DFT results

With PBEsol, we obtain for NaLiFe2P2 in P4mm a DOS within ~0.2 eV of EF of 0.442 states/eV per atom.